crystal & space group & case & theory & remark & result \\
\hline
tetragonal ordered Mg$_{0.2}$Zn$_{0.8}$Rh & P4/mmm, #123 & gallium substituting for zinc (GaZn) (site 2 of 2), 1 of 16 replaced & DFT-PBEsol & doubtful: the average over energy may be far from the value at the Fermi level itself, and can even change the other way & density of states within about 0.4 eV of the Fermi level 0.799 states/eV per atom \\
tetragonal MnZnGa$_{2}$ & P4/mmm, #123 & iron substituting for manganese (FeMn), 1 of 8 replaced & DFT-HSE06 & - & density of states within about 0.4 eV of the Fermi level 0.221 states/eV per atom; spin polarisation near the Fermi level 2.09 %; net spin moment of the cell 0.887 μB; largest spin moment on one atom 4.154 μB \\
orthorhombic NbMoS$_{4}$ & Pmmn, #59 & - & MS-PBEl & - & density of states within about 0.4 eV of the Fermi level 0.485 states/eV per atom \\
trigonal Ti$_{3}$S$_{4}$Se$_{2}$ & P3m1, #156 & arsenic substituting for selenium (AsSe) (site 2 of 2), 1 of 8 replaced & rVV10 & - & density of states within about 0.4 eV of the Fermi level 0.325 states/eV per atom \\
trigonal Hf$_{5}$ZrC$_{6}$ & P$\bar{3}$m1, #164 & neutral missing hafnium atom (VHf) (site 1 of 3), supercell size: 36 atoms & DFT-HSE06 & - & density of states within about 0.4 eV of the Fermi level 0.216 states/eV per atom \\
B20 PtAl & P213 & - & HISS & - & density of states within about 0.4 eV of the Fermi level 0.178 states/eV per atom \\
tetragonal W$_{2}$FeB$_{2}$ & P4/mbm, #127 & - & TM & - & density of states within about 0.4 eV of the Fermi level 0.448 states/eV per atom; spin polarisation near the Fermi level -18.98 %; largest spin moment on one atom 1.655 μB \\
monoclinic ordered Sn$_{0.125}$Ge$_{0.875}$ & Pm, #6 & - & DFT-HSE06 & - & density of states within about 0.4 eV of the Fermi level 0.027 states/eV per atom \\